DFT results

Within optB88-vdW//rev-vdW-DF2, C6H6 adsorbed on Ru(10-15) (remark: the same calculation in rev-vdW-DF2 missed its lab check on binding energies) is found to have a Gibbs adsorption energy within the harmonic approximation at 200 °C and 10 Pa of -1.18 eV, a Gibbs adsorption energy within the harmonic approximation at 300 °C and 10 Pa of -0.93 eV and a Gibbs adsorption energy within the harmonic approximation at 400 °C and 10 Pa of -0.68 eV. Within optB88-vdW//rev-vdW-DF2, MoO2F2 on Mo(110) (remark: the same calculation in rev-vdW-DF2 missed its lab check on binding energies) is found to have a Gibbs adsorption energy within the harmonic approximation at 200 °C and 10 Pa of -2.71 eV, a Gibbs adsorption energy within the harmonic approximation at 300 °C and 10 Pa of -2.43 eV and a Gibbs adsorption energy within the harmonic approximation at 400 °C and 10 Pa of -2.16 eV. CH3F on Si-terminated C54-TiSi2(111) was studied in rev-vdW-DF2 (remark: this method missed its lab check on binding energies), where its Gibbs adsorption energy within the harmonic approximation at 200 °C and 10 Pa equals 0.77 eV, its Gibbs adsorption energy within the harmonic approximation at 300 °C and 10 Pa equals 0.95 eV and its Gibbs adsorption energy within the harmonic approximation at 400 °C and 10 Pa equals 1.14 eV. Within r²SCAN+rVV10//rev-vdW-DF2, MoO2Br2 surface species on an MoSi2(112) slab (tetragonal, Si-terminated) (remark: the same calculation in rev-vdW-DF2 missed its lab check on binding energies; some starts fell apart, so it may be short-lived) is found to have a Gibbs adsorption energy within the harmonic approximation at 200 °C and 10 Pa of -1.90 eV, a Gibbs adsorption energy within the harmonic approximation at 300 °C and 10 Pa of -1.62 eV and a Gibbs adsorption energy within the harmonic approximation at 400 °C and 10 Pa of -1.33 eV. Within optB88-vdW//rev-vdW-DF2, Al(CH3CH(CH2)CH3)F2* on Al/Ir-terminated IrAl(110) (remark: the same calculation in rev-vdW-DF2 missed its lab check on binding energies) is found to have a Gibbs adsorption energy within the harmonic approximation at 200 °C and 10 Pa of -0.92 eV, a Gibbs adsorption energy within the harmonic approximation at 300 °C and 10 Pa of -0.63 eV and a Gibbs adsorption energy within the harmonic approximation at 400 °C and 10 Pa of -0.34 eV. cyclo[CH2CH2CH2CH2CH2CH2] adsorbed on Cu(111) was studied in rev-vdW-DF2 (remark: this method missed its lab check on binding energies), where its Gibbs adsorption energy within the harmonic approximation at 200 °C and 10 Pa equals 0.57 eV, its Gibbs adsorption energy within the harmonic approximation at 300 °C and 10 Pa equals 0.79 eV and its Gibbs adsorption energy within the harmonic approximation at 400 °C and 10 Pa equals 1.00 eV. Within r²SCAN+rVV10//rev-vdW-DF2, H2O adsorbed on Ni-terminated δ-Ni2Si(100) (axes b < a < c) (remark: the same calculation in rev-vdW-DF2 missed its lab check on binding energies) is found to have a Gibbs adsorption energy within the harmonic approximation at 200 °C and 10 Pa of 0.25 eV, a Gibbs adsorption energy within the harmonic approximation at 300 °C and 10 Pa of 0.45 eV and a Gibbs adsorption energy within the harmonic approximation at 400 °C and 10 Pa of 0.65 eV. Within r²SCAN+rVV10//rev-vdW-DF2, SiBr4 adsorbed on Si-terminated ZrSi2(021) (axes c < a < b) (remark: the same calculation in rev-vdW-DF2 missed its lab check on binding energies) is found to have a Gibbs adsorption energy within the harmonic approximation at 200 °C and 10 Pa of 0.78 eV, a Gibbs adsorption energy within the harmonic approximation at 300 °C and 10 Pa of 1.03 eV and a Gibbs adsorption energy within the harmonic approximation at 400 °C and 10 Pa of 1.27 eV. CH3OH adsorbed on N-terminated ε-TaN(10-11) was studied in rev-vdW-DF2 (remark: this method missed its lab check on binding energies), where its Gibbs adsorption energy within the harmonic approximation at 200 °C and 10 Pa equals -0.27 eV, its Gibbs adsorption energy within the harmonic approximation at 300 °C and 10 Pa equals -0.03 eV and its Gibbs adsorption energy within the harmonic approximation at 400 °C and 10 Pa equals 0.20 eV. Within optB88-vdW//rev-vdW-DF2, CpH adsorbed on Al-terminated θ-CuAl2(001) (remark: the same calculation in rev-vdW-DF2 missed its lab check on binding energies) is found to have a Gibbs adsorption energy within the harmonic approximation at 200 °C and 10 Pa of -0.21 eV, a Gibbs adsorption energy within the harmonic approximation at 300 °C and 10 Pa of 0.07 eV and a Gibbs adsorption energy within the harmonic approximation at 400 °C and 10 Pa of 0.34 eV. Within RPBE//rev-vdW-DF2, Al(CH3)Cl2 adsorbed on the (110) facet of Al3Ti with Al as the terminating layer (remark: the same calculation in rev-vdW-DF2 missed its lab check on binding energies) is found to have a Gibbs adsorption energy within the harmonic approximation at 200 °C and 10 Pa of 0.36 eV, a Gibbs adsorption energy within the harmonic approximation at 300 °C and 10 Pa of 0.62 eV and a Gibbs adsorption energy within the harmonic approximation at 400 °C and 10 Pa of 0.87 eV. Within optB88-vdW//rev-vdW-DF2, AlH(CH3)Br adsorbed on the (110) facet of Al3Ta with Al as the terminating layer (remark: the same calculation in rev-vdW-DF2 missed its lab check on binding energies) is found to have a Gibbs adsorption energy within the harmonic approximation at 200 °C and 10 Pa of -0.66 eV, a Gibbs adsorption energy within the harmonic approximation at 300 °C and 10 Pa of -0.39 eV and a Gibbs adsorption energy within the harmonic approximation at 400 °C and 10 Pa of -0.12 eV. the ring species cyclo[CH(SiCl3)CHCHCHCH] adsorbed on Si-terminated PtSi(011), axes ordered b < a < c was studied in rev-vdW-DF2 (remark: this method missed its lab check on binding energies), where its Gibbs adsorption energy within the harmonic approximation at 200 °C and 10 Pa equals -0.63 eV, its Gibbs adsorption energy within the harmonic approximation at 300 °C and 10 Pa equals -0.32 eV and its Gibbs adsorption energy within the harmonic approximation at 400 °C and 10 Pa equals -0.01 eV. NH3 on Ir(111) was studied in r²SCAN+rVV10//rev-vdW-DF2 (remark: the same calculation in rev-vdW-DF2 missed its lab check on binding energies), where its Gibbs adsorption energy within the harmonic approximation at 200 °C and 10 Pa equals -0.31 eV, its Gibbs adsorption energy within the harmonic approximation at 300 °C and 10 Pa equals -0.09 eV and its Gibbs adsorption energy within the harmonic approximation at 400 °C and 10 Pa equals 0.13 eV. Within r²SCAN+rVV10//rev-vdW-DF2, EtCpH* on Co(0001) (EtCpH: 1-ethylcyclopentadiene) (remark: the same calculation in rev-vdW-DF2 missed its lab check on binding energies) is found to have a Gibbs adsorption energy within the harmonic approximation at 200 °C and 10 Pa of -0.56 eV, a Gibbs adsorption energy within the harmonic approximation at 300 °C and 10 Pa of -0.26 eV and a Gibbs adsorption energy within the harmonic approximation at 400 °C and 10 Pa of 0.02 eV. Al(CH3CH(CH2)CH3)2F adsorbed on Al-terminated γ-TiAl(110) was studied in rev-vdW-DF2 (remark: this method missed its lab check on binding energies), where its Gibbs adsorption energy within the harmonic approximation at 200 °C and 10 Pa equals -0.23 eV, its Gibbs adsorption energy within the harmonic approximation at 300 °C and 10 Pa equals 0.07 eV and its Gibbs adsorption energy within the harmonic approximation at 400 °C and 10 Pa equals 0.37 eV.